First-principles data

Q: What does HSE06 ΔSCF on r2SCAN+rVV10 geometries give for a surface Zn atom (bonded to 3 O, and to N of the adsorbate; 1.6 Å below the adsorbate-free surface's top heavy atom; one of 2 alike) beside intact adsorbed N2H4 on bare amorphous InGaZnO4 (coverage 0.86 per nm²) (remark: its lab check passed, but had no case like this; one small patch, and a learned potential made the glass)?
A: The core-level Zn 2p3/2 binding-energy shift (relative to the substrate's own line) is 0.41 eV.

Q: What does r2SCAN ΔSCF on r2SCAN+rVV10 geometries give for a surface Zn atom (bonded to 3 O, and to O of the adsorbate; 1.4 Å below the adsorbate-free surface's top heavy atom) beside the adsorbed product of the step O-GaEt2* + H2O → O-GaEt(OH)* + C2H6 (earlier: GaEt3 binds at O-H and loses Et as C2H6) on hydroxylated wurtzite ZnO(0001) (5.6 bridging OH/nm²) (coverage 0.92 per nm²) (remark: its lab check passed, but had no case like this; the slab has an unscreened polarization field; the slab's own field lowers the top's lines by roughly 0.2 eV against the substrate's; the product may have lower forms)?
A: The core-level Zn 2p3/2 binding-energy shift (relative to the substrate's own line) is -0.06 eV and the initial-state part of the Zn 2p3/2 shift (relative to the substrate's own line) is -0.22 eV.